Computed values

Q: What does rev-vdW-DF2 on r²SCAN+rVV10 geometries give for one CO molecule in non-crystalline SiO2 (one cell, at the bottleneck, ring composition Si7O7, d(center–nearest atom, pristine glass) = 2.22 Å, contact d_min(O···O) = 2.55 Å) (remark: not checked against measurements; a learned potential made the glass)?
A: The barrier to permeation (highest point of the easiest path through the glass, relative to the free gas) is 0.76 eV and the barrier to diffusion (highest point of the easiest path through the glass, relative to the lowest site) is 0.97 eV.